Simulation summary

Compound  Functional  Remark  Reaction energy (each species adsorbed separately) [eV]
surface reaction Al(N(CH3)2)3F(ads) → Al(N(CH3)2)3(ads) + F(ads) on aluminum-terminated γ-TiAl(110)  RPBE//rev-vdW-DF2  this method puts whole depositions too far uphill  0.13
CH2C* + O* -> CHC* + OH* on W (110)  r2SCAN+rVV10//rev-vdW-DF2  not checked against measurements  0.09